Calculated properties

Within PBEsol+D3, the point defect Cd$_{Ge}$ (site 1 of 2) in orthorhombic GeS$_{2}$ (Fdd2, No. 43) (substituted fraction x = 1/12) (remark: doubtful: it includes the strain energy of another functional's geometry) is found to have a ΔE$_{sub}$ of 1.34 eV.
Within optB88-vdW, Ru substituting for Ta in 2H-TaSe2 (P63/mmc) (1 in 8) (remark: doubtful: it includes the strain energy of another functional's geometry) is found to have a ΔE$_{sub}$ of 0.66 eV.
Within DFT-PBEsol, Ge substituting for Al in Ca3Al3Si2TaO14 (P321) (1 in 9) (remark: doubtful: the cell isn't fully relaxed) is found to have a ΔE$_{sub}$ of 5.29 eV.
Nb substituting for Sc in YScRhNi (F-43m) (1 in 8) was studied in DFT (r2SCAN), where its ΔE$_{sub}$ equals 1.47 eV.
Within r2SCAN+rVV10, the point defect Ge$_{Zn}$ in stannite SnZnCu$_{2}$S$_{4}$ (substituted fraction x = 1/4) is found to have a ΔE$_{sub}$ of 2.54 eV.
Cd substituting for Ga in Ba2GaAl (R3m) (1 in 7) was studied in PET-OMAD-S (machine-learned potential), where its ΔE$_{sub}$ equals 0.53 eV.
Within r2SCAN+SOC, As substituting for Ge (10-fold site) in HfTi3Ge2Si6 (C2) (1 in 6) (remark: doubtful: it includes the strain energy of another functional's geometry) is found to have a ΔE$_{sub}$ of -0.41 eV.
The point defect S$_{O}$ (next to 1 Te) in rhombohedral Bi$_{6}$TeO$_{12}$ (R-3, No. 148) (substituted fraction x = 1/24) was studied in mBEEF (remark: doubtful: it includes the strain energy of another functional's geometry), where its ΔE$_{sub}$ equals 2.66 eV.
Within DFT (r2SCAN), the point defect Pt$_{Pd}$ in orthorhombic Ag$_{3}$PdBa$_{4}$ (Pmm2, No. 25) (substituted fraction x = 1/4) is found to have a ΔE$_{sub}$ of -0.59 eV.
The point defect Hg$_{In}$ (site 1 of 3) in trigonal GaIn$_{3}$Sc$_{2}$N$_{6}$ (P3m1, No. 156) (substituted fraction x = 1/9) was studied in MACE-MPA-0 (machine-learned potential), where its ΔE$_{sub}$ equals 1.72 eV.
The point defect Si$_{Bi}$ in cubic BiAg$_{4}$Sb (F-43m, No. 216) (substituted fraction x = 1/4) was studied in hybrid DFT (HSE06) (remark: doubtful: it includes the strain energy of another functional's geometry), where its ΔE$_{sub}$ equals 1.11 eV.
The point defect Mn$_{W}$ in trigonal Mo$_{3}$WTaN$_{5}$ (P3m1, No. 156) (substituted fraction x = 1/4) was studied in DFT-PBEsol, where its ΔE$_{sub}$ equals -0.50 eV.
The point defect P$_{S}$ (4-fold site) in hexagonal V$_{3}$S$_{4}$ (P6$_{3}$/m, No. 176) (substituted fraction x = 1/16) was studied in OFR2 (remark: doubtful: it includes the strain energy of another functional's geometry), where its ΔE$_{sub}$ equals 1.22 eV.
Pb substituting for Ge in La4GeAs2 (I-42d) (1 in 4) was studied in DFT-PBEsol, where its ΔE$_{sub}$ equals 0.70 eV.
The point defect Zr$_{Ca}$ in tetragonal YCaSe$_{2}$ (P4/mmm, No. 123) (substituted fraction x = 1/8) was studied in r2SCAN+SOC (remark: doubtful: it includes the strain energy of another functional's geometry), where its ΔE$_{sub}$ equals 2.31 eV.
Within DFT (r2SCAN), the point defect Ni$_{Co}$ (12-fold site) in tetragonal Co$_{5}$CrAs (P4/mmm, No. 123) (substituted fraction x = 1/20) (remark: doubtful) is found to have a ΔE$_{sub}$ of -0.05 eV.
The point defect Zn$_{In}$ (4-fold site) in trigonal Sn$_{3}$Au$_{3}$CuIn$_{2}$ (P3m1, No. 156) (substituted fraction x = 1/8) was studied in hybrid DFT (HSE06) (remark: doubtful), where its ΔE$_{sub}$ equals 0.09 eV.
Within DFT-PBEsol, the point defect Pd$_{Hf}$ in cotunnite HfO$_{2}$ (substituted fraction x = 1/8) is found to have a ΔE$_{sub}$ of 10.25 eV.
The point defect O$_{N}$ in hexagonal ordered Sc$_{1.5}$Al$_{0.5}$N (P6$_{3}$/mmc, No. 194) (substituted fraction x = 1/16) was studied in DFT (r2SCAN), where its ΔE$_{sub}$ equals -2.38 eV.
The point defect Sn$_{Sb}$ (site 1 of 2) in triclinic ordered InAs$_{0.5}$Sb$_{0.5}$ (P1, No. 1) (substituted fraction x = 1/8) was studied in r2SCAN+SOC (remark: doubtful: it includes the strain energy of another functional's geometry), where its ΔE$_{sub}$ equals 1.03 eV.
Within DFT (r2SCAN), the point defect Bi$_{Sn}$ (next to 4 Ge) in monoclinic Si$_{3}$Ge$_{2}$Sn (Cm, No. 8) (substituted fraction x = 1/6) (remark: doubtful) is found to have a ΔE$_{sub}$ of 1.04 eV.
Within hybrid DFT (HSE06), the point defect Sn$_{Sb}$ (next to 4 In) in orthorhombic Ga$_{3}$In$_{3}$As$_{4}$Sb$_{2}$ (Pmm2, No. 25) (substituted fraction x = 1/4) (remark: doubtful) is found to have a ΔE$_{sub}$ of 0.85 eV.
The point defect Te$_{Sb}$ in orthorhombic ordered InP$_{0.75}$Sb$_{0.25}$ (Amm2, No. 38) (substituted fraction x = 1/4) was studied in r2SCAN+rVV10 (remark: doubtful: it includes the strain energy of another functional's geometry), where its ΔE$_{sub}$ equals 0.23 eV.
Within DFT (LDA), the point defect Sb$_{Sn}$ in A15 SnV$_{3}$ (substituted fraction x = 1/8) (remark: doubtful: it includes the strain energy of another functional's geometry) is found to have a ΔE$_{sub}$ of -0.72 eV.